Simulation summary

Formula & Space group & Theory & Remark & Result & observed \\
\hline
tetragonal SrBe2WO6 & I4_1/a & r2SCAN meta-GGA & - & net moment 0.00 μB per atom & - \\
orthorhombic MnTaF7 & Imma & r²SCAN+U & - & largest atomic moment 4.12 μB; magnetisation 0.00 T; lead of parallel spins over the best other order -12 meV per magnetic atom & - \\
hexagonal caesium magnesium chloride & P6_3/mmc & the RPA on formation and cohesion (on PBEsol's orbitals) & - & cohesive energy by the RPA 3.31 eV per atom; formation energy by the RPA -2.28 eV per atom & - \\
C4H8O5S & Cm & r²SCAN+D4 & - & density 1.63 g/cm³; energy above competing phases 288 meV/atom & - \\
triclinic LiMnTiBr6 & P-1 & r²SCAN+U+rVV10 & the magnetic order is undecided & net moment 0.67 μB per atom & - \\
cubic CsK2RhF6 & F-43m & r2SCAN meta-GGA & - & net moment 0.00 μB per atom & - \\
wurtzite-stannite Cu2HgGeS4 & - & r2SCAN meta-GGA & - & density 5.51 g/cm³; energy above competing phases 1 meV/atom; cohesive energy 3.37 eV/atom & density 5.5185 g/cm³ (high-temperature orthorhombic, calculated from X-ray cell) \\
TiCoBe3 & P4/mmm & r2SCAN meta-GGA & - & largest atomic moment 0.58 μB; magnetisation 0.00 T; size of the spin polarisation at Fermi level 0.0 %; lead of parallel spins over the best other order -6 meV per magnetic atom & - \\
RbCuMnSe2 & I-4m2 & r2SCAN meta-GGA & - & spin polarisation of a current along its best direction 0.0 %; largest altermagnetic splitting 0.00 eV; mean altermagnetic splitting 0.000 eV & - \\
trigonal Ti3Pt3CuSb2 & P3m1 & r2SCAN meta-GGA & the magnetic order is undecided & largest atomic moment 0.56 μB; magnetisation 0.06 T; size of the spin polarisation at Fermi level 39 %; lead of parallel spins over the best other order 0.0 meV per magnetic atom & - \\
cubic CoZn3 & Pm-3m & r2SCAN meta-GGA & - & density 8.35 g/cm³; cohesive energy 2.30 eV/atom; states at Fermi level 0.534 per eV per atom & - \\
orthorhombic K2Na2SiSe4 & Ibam & r²SCAN+rVV10 & - & net moment 0.00 μB per atom & - \\